## a-GaZnO (Ga:Zn = 1:5), O atom (bonded to 4 Zn; 2.21 Å from the defect) at interstitial H (charge +1; as a hydroxyl; nearest metals Zn at 2.4 Å, Zn at 2.4 Å, Zn at 2.5 Å, Zn at 2.6 Å and Zn at 2.8 Å)
r2SCAN results
remark: such values missed their lab check; a learned potential made the glass; includes a lasting rearrangement of the glass
quadrupole coupling C_Q of ¹⁷O: 3.17 MHz
field-gradient asymmetry η: 0.60

## amorphous mixed oxide of indium, gallium and zinc in the atomic proportions 1:1:2, O atom (bonded to 1 In, 1 Ga and 1 Zn; 3.25 Å from the defect) at interstitial H (charge -1; as a hydroxyl; nearest metals Ga at 2.3 Å, Zn at 2.4 Å, In at 3.0 Å, Ga at 3.1 Å and In at 3.1 Å)
LAK on r2SCAN geometries results
remark: such values missed their lab check; a learned potential made the glass; it may ionize in a larger cell; metals trap two of the electrons, and in HSE06 such forms are almost never as stable as charge +1
quadrupole coupling C_Q of ¹⁷O: 4.04 MHz

## amorphous In-Ga-Zn oxide (In:Ga:Zn = 10:1:1), O atom (bonded to 3 In and 1 Ga; 3.76 Å from the defect) at an O vacancy holding two H (charge 0; as two H on metals; the missing O was bonded to 2 Ga and 1 Zn; nearest metals Ga at 1.6 Å, Ga at 2.1 Å, Zn at 2.1 Å, Ga at 3.2 Å and In at 3.5 Å)
LAK on r2SCAN geometries results
remark: such values missed their lab check; a learned potential made the glass; includes a lasting rearrangement of the glass; the sign means little, as η is near 1
quadrupole coupling C_Q of ¹⁷O: 2.27 MHz

## amorphous mixed oxide of indium, gallium and zinc in the atomic proportions 1:1:4, O atom (bonded to 4 Zn at 1.92 to 1.99 Å), non-defective cell, melt-quench realization 6
r2SCAN results
remark: such values missed their lab check; a learned potential made the glass
quadrupole coupling C_Q of ¹⁷O: 1.72 MHz
field-gradient asymmetry η: 0.76

## a-InGaO (In:Ga = 1:2), O atom (bonded to 1 In and 3 Ga; 3.13 Å from the defect) at an O vacancy holding one H (charge +1; as H on metal; the missing O was bonded to 3 Ga; nearest metals Ga at 1.9 Å, Ga at 2.3 Å, Ga at 2.7 Å, Ga at 2.9 Å and Ga at 2.9 Å)
HSE06 on r2SCAN geometries results
remark: such values missed their lab check; a learned potential made the glass; the sign means little, as η is near 1
quadrupole coupling C_Q of ¹⁷O: -3.32 MHz

## a-InZnO (In:Zn = 5:1), O atom (neighbours In at 2.11 Å (which has 5 O), In at 2.14 Å (5 O), In at 2.20 Å (5 O); 3.22 Å from the defect) at an O vacancy (charge +2; the missing O was bonded to 3 In; nearest metals In at 2.3 Å, In at 2.5 Å, In at 3.0 Å, In at 3.6 Å and In at 3.7 Å)
LAK on r2SCAN geometries results
remark: such values missed their lab check; a learned potential made the glass; includes a lasting rearrangement of the glass; the sign means little, as η is near 1
quadrupole coupling C_Q of ¹⁷O: 3.82 MHz
field-gradient asymmetry η: 0.95

## amorphous In-Ga-Zn oxide (In:Ga:Zn = 2:1:1), O atom (bonded to 1 In, 1 Ga and 1 Zn at 1.91 to 2.16 Å), defect-free, quenched sample 8
HSE06 on r2SCAN geometries results
remark: such values missed their lab check; a learned potential made the glass
quadrupole coupling C_Q of ¹⁷O: 5.22 MHz

## amorphous In2O3, O atom (bonded to 3 In; 2.56 Å from the defect) at an O vacancy holding two H (charge 0; as two H on metals; the missing O was bonded to 4 In; nearest metals In at 2.1 Å, In at 2.2 Å, In at 2.4 Å, In at 2.9 Å and In at 3.9 Å)
LAK on r2SCAN geometries results
remark: such values missed their lab check; a learned potential made the glass
quadrupole coupling C_Q of ¹⁷O: 4.06 MHz

## a-InZnO (In:Zn = 1:5), O atom (neighbours Zn at 1.94 Å (which has 4 O), Zn at 1.99 Å (4 O), Zn at 2.10 Å (5 O), In at 2.15 Å (6 O); 3.1 Å from the defect) at an O vacancy (charge +2; the missing O was bonded to 4 Zn; nearest metals Zn at 2.2 Å, Zn at 2.2 Å, Zn at 2.3 Å, Zn at 2.6 Å and In at 2.9 Å)
LAK on r2SCAN geometries results
remark: such values missed their lab check; a learned potential made the glass
quadrupole coupling C_Q of ¹⁷O: 2.11 MHz
field-gradient asymmetry η: 0.63

## amorphous Ga2O3, O atom (bonded to 3 Ga; 3.59 Å from the defect) at an O vacancy holding one H (charge +1; as H on metal; the missing O was bonded to 3 Ga; nearest metals Ga at 1.7 Å, Ga at 2.1 Å, Ga at 2.3 Å, Ga at 3.3 Å and Ga at 3.3 Å)
LAK on r2SCAN geometries results
remark: such values missed their lab check; a learned potential made the glass
quadrupole coupling C_Q of ¹⁷O: 5.42 MHz

## amorphous mixed oxide of indium, gallium and zinc in the atomic proportions 5:1:3, O atom (bonded to 2 In and 1 Zn; to 3 In and 1 Zn without the defect; 3.34 Å from the defect) at interstitial H (charge +1; as a hydroxyl; nearest metals In at 2.5 Å, Ga at 2.5 Å, Zn at 2.9 Å, In at 2.9 Å and In at 3.1 Å)
HSE06 on r2SCAN geometries results
remark: such values missed their lab check; a learned potential made the glass; includes a lasting rearrangement of the glass
quadrupole coupling C_Q of ¹⁷O: 5.20 MHz

## amorphous mixed oxide of indium, gallium and zinc in the atomic proportions 1:2:1, O atom (bonded to 1 In, 2 Ga and 1 Zn at 1.86 to 2.23 Å), non-defective cell, melt-quench realization 5
r2SCAN results
remark: such values missed their lab check; a learned potential made the glass
quadrupole coupling C_Q of ¹⁷O: 4.44 MHz
field-gradient asymmetry η: 0.20

## a-InGaO (In:Ga = 3:1), O atom (bonded to 3 In and 1 Ga at 1.84 to 2.52 Å), non-defective cell, melt-quench realization 5
HSE06 on r2SCAN geometries results
remark: such values missed their lab check; a learned potential made the glass; the sign means little, as η is near 1
quadrupole coupling C_Q of ¹⁷O: -3.59 MHz

## a-InGaO (In:Ga = 1:5), O atom (bonded to 1 In and 2 Ga; 3.20 Å from the defect) at interstitial H (charge -1; as a hydroxyl; nearest metals Ga at 2.6 Å, Ga at 2.7 Å, Ga at 2.8 Å, Ga at 2.9 Å and Ga at 3.0 Å)
r2SCAN results
remark: such values missed their lab check; a learned potential made the glass; metals trap two of the electrons, and in HSE06 such forms are almost never as stable as charge +1; includes a lasting rearrangement of the glass
quadrupole coupling C_Q of ¹⁷O: 6.03 MHz
field-gradient asymmetry η: 0.31

## a-InZnO (In:Zn = 1:2), O atom (bonded to 2 In and 2 Zn; 2.66 Å from the defect) at interstitial H (charge -1; as H on metal; nearest metals Zn at 1.8 Å, In at 2.0 Å, In at 2.1 Å, Zn at 2.9 Å and Zn at 2.9 Å)
r2SCAN results
remark: such values missed their lab check; a learned potential made the glass; usually not the lowest form at this charge; includes a lasting rearrangement of the glass
quadrupole coupling C_Q of ¹⁷O: 2.54 MHz
field-gradient asymmetry η: 0.85

## a-GaZnO (Ga:Zn = 5:1), O atom (bonded to 2 Ga; 3.72 Å from the defect) at an O vacancy with one H 4.0 Å away (charge +1; as H on metal; the missing O was bonded to 3 Ga; the metals nearest to the vacant site are Ga at 1.7 Å, Ga at 2.1 Å, Ga at 2.4 Å, Ga at 3.0 Å and Ga at 3.4 Å)
HSE06 on r2SCAN geometries results
remark: such values missed their lab check; a learned potential made the glass; includes a lasting rearrangement of the glass
quadrupole coupling C_Q of ¹⁷O: -5.11 MHz

## amorphous In-Ga oxide (In:Ga = 2:1), O atom (bonded to 2 In and 1 Ga; 2.53 Å from the defect) at interstitial H (charge -1; as H on metal; nearest metals In at 1.8 Å, In at 1.8 Å, Ga at 3.0 Å, Ga at 3.1 Å and In at 3.3 Å)
LAK on r2SCAN geometries results
remark: such values missed their lab check; a learned potential made the glass; usually not the lowest form at this charge
quadrupole coupling C_Q of ¹⁷O: 4.63 MHz

## a-InZnO (In:Zn = 2:1), O atom (bonded to 4 In at 2.06 to 2.25 Å), non-defective cell, melt-quench realization 4
r2SCAN results
remark: such values missed their lab check; a learned potential made the glass; the sign means little, as η is near 1
quadrupole coupling C_Q of ¹⁷O: 2.50 MHz
field-gradient asymmetry η: 0.90

## amorphous mixed oxide of indium, gallium and zinc in the atomic proportions 2:1:2, O atom (bonded to 1 In, 2 Ga and 1 Zn; 3.78 Å from the defect) at an O vacancy (charge +2; the missing O was bonded to 2 In, 1 Ga and 1 Zn; nearest metals Ga at 2.1 Å, Zn at 2.4 Å, In at 2.4 Å, In at 2.7 Å and Ga at 3.0 Å)
LAK on r2SCAN geometries results
remark: such values missed their lab check; a learned potential made the glass; includes a lasting rearrangement of the glass
quadrupole coupling C_Q of ¹⁷O: -3.09 MHz

## a-InGaO (In:Ga = 1:1), O atom (bonded to 1 In and 2 Ga; 3.89 Å from the defect) at interstitial H (charge +1; as a hydroxyl; nearest metals Ga at 2.5 Å, In at 2.6 Å, In at 2.9 Å, Ga at 3.1 Å and Ga at 3.2 Å)
LAK on r2SCAN geometries results
remark: such values missed their lab check; a learned potential made the glass
quadrupole coupling C_Q of ¹⁷O: 4.26 MHz

## amorphous mixed oxide of indium, gallium and zinc in the atomic proportions 3:1:1, O atom (bonded to 3 In at 2.11 to 2.13 Å), non-defective cell, melt-quench realization 8
HSE06 on r2SCAN geometries results
remark: such values missed their lab check; a learned potential made the glass
quadrupole coupling C_Q of ¹⁷O: 5.16 MHz

## amorphous mixed oxide of indium, gallium and zinc in the atomic proportions 1:4:1, O atom (bonded to 2 In, 1 Ga and 1 Zn at 2.04 to 2.33 Å), non-defective cell, melt-quench realization 7
HSE06 on r2SCAN geometries results
remark: such values missed their lab check; a learned potential made the glass
quadrupole coupling C_Q of ¹⁷O: 3.31 MHz

## amorphous In-Ga-Zn oxide (In:Ga:Zn = 3:2:1), O atom (bonded to 2 In and 1 Ga; 3.40 Å from the defect) at interstitial H (charge -1; as a hydroxyl; nearest metals Ga at 2.3 Å, Ga at 2.6 Å, Zn at 2.6 Å, Ga at 2.7 Å and In at 2.9 Å)
LAK on r2SCAN geometries results
remark: such values missed their lab check; a learned potential made the glass; it may ionize in a larger cell; metals trap two of the electrons, and in HSE06 such forms are almost never as stable as charge +1
quadrupole coupling C_Q of ¹⁷O: 3.60 MHz

## amorphous InGaZnO4, O atom (bonded to 1 In, 2 Ga and 1 Zn; 3.59 Å from the defect) at interstitial H (charge -1; as H on metal; nearest metals Ga at 1.7 Å, Zn at 1.7 Å, Zn at 2.7 Å, Ga at 3.3 Å and Ga at 3.3 Å)
LAK on r2SCAN geometries results
remark: such values missed their lab check; a learned potential made the glass; usually not the lowest form at this charge; includes a lasting rearrangement of the glass
quadrupole coupling C_Q of ¹⁷O: 2.60 MHz

## a-GaZnO (Ga:Zn = 2:1), O atom (bonded to 2 Ga and 1 Zn; 3.53 Å from the defect) at interstitial H (charge -1; as a hydroxyl; nearest metals Ga at 2.4 Å, Zn at 2.6 Å, Zn at 2.7 Å, Zn at 3.1 Å and Ga at 3.2 Å)
r2SCAN results
remark: such values missed their lab check; a learned potential made the glass; metals trap two of the electrons
quadrupole coupling C_Q of ¹⁷O: 6.03 MHz
field-gradient asymmetry η: 0.38

## amorphous mixed oxide of indium, gallium and zinc in the atomic proportions 4:1:1, O atom (bonded to 1 In and 2 Zn; 3.13 Å from the defect) at an O vacancy holding one H (charge -1; as H on metal; the missing O was bonded to 2 In, 1 Ga and 1 Zn; nearest metals In at 1.7 Å, Ga at 1.8 Å, Zn at 2.3 Å, In at 2.5 Å and Zn at 3.8 Å)
r2SCAN results
remark: such values missed their lab check; a learned potential made the glass; metals trap two of the electrons, and in HSE06 such forms are almost never as stable as charge +1
quadrupole coupling C_Q of ¹⁷O: 5.11 MHz
field-gradient asymmetry η: 0.33

## amorphous In-Ga-Zn oxide (In:Ga:Zn = 2:3:1), O atom (neighbours Ga at 1.89 Å (which has 4 O), Ga at 1.97 Å (4 O), In at 2.20 Å (5 O); 1.97 Å from the defect) at an O vacancy (charge +2; the missing O was bonded to 1 In and 2 Ga; nearest metals Ga at 2.0 Å, In at 2.0 Å, Ga at 3.0 Å, Ga at 3.1 Å and Ga at 3.5 Å)
LAK on r2SCAN geometries results
remark: such values missed their lab check; a learned potential made the glass; the sign means little, as η is near 1
quadrupole coupling C_Q of ¹⁷O: 5.55 MHz
field-gradient asymmetry η: 0.93

## amorphous mixed oxide of indium, gallium and zinc in the atomic proportions 2:1:3, O atom (bonded to 2 In, 1 Ga and 1 Zn at 1.84 to 2.20 Å), non-defective cell, melt-quench realization 3
r2SCAN results
remark: such values missed their lab check; a learned potential made the glass
quadrupole coupling C_Q of ¹⁷O: -1.70 MHz
field-gradient asymmetry η: 0.48

## amorphous Ga-Zn oxide (Ga:Zn = 1:2), O atom (bonded to 2 Ga and 1 Zn at 1.84 to 1.97 Å), defect-free, quenched sample 6
HSE06 on r2SCAN geometries results
remark: such values missed their lab check; a learned potential made the glass
quadrupole coupling C_Q of ¹⁷O: 5.87 MHz

## amorphous In-Zn oxide (In:Zn = 1:1), O atom (bonded to 4 In; 3.00 Å from the defect) at an O vacancy (charge 0; the missing O was bonded to 2 In and 2 Zn; nearest metals In at 1.7 Å, In at 2.0 Å, Zn at 2.1 Å, Zn at 2.5 Å and In at 3.6 Å)
LAK on r2SCAN geometries results
remark: such values missed their lab check; a learned potential made the glass
quadrupole coupling C_Q of ¹⁷O: -1.72 MHz

## amorphous In-Ga-Zn oxide (In:Ga:Zn = 1:3:6), O atom (bonded to 1 Ga and 2 Zn; 3.59 Å from the defect) at an O vacancy holding two H (charge +2; as one H on metal and a hydroxyl; the missing O was bonded to 3 In and 1 Zn; nearest metals In at 2.2 Å, In at 2.4 Å, Zn at 2.5 Å, In at 3.1 Å and In at 3.2 Å)
LAK on r2SCAN geometries results
remark: such values missed their lab check; a learned potential made the glass
quadrupole coupling C_Q of ¹⁷O: 5.37 MHz